Computed values

compound & symmetry & case & method & remark & highest zone-center phonon frequency [cm⁻¹] \\
\hline
LaAgIn$_5$ & P4/mmm, #123 & - & HSE06 & without LO-TO splitting & 152 \\
NiLi$_8$ & I4/mmm, #139 & - & MACE-MPA-0 (machine-learned potential) & without LO-TO splitting & 362 \\
Na$_3$LuCl$_6$ & R$\bar{3}$, #148 & - & PBEsol & without LO-TO splitting & 275 \\
Sr$_2$GaP$_2$O$_8$F$_2$ & P2$_1$/c, #14 & +0.75% biaxial strain parallel to (001) & PBEsol & without LO-TO splitting & 1041 \\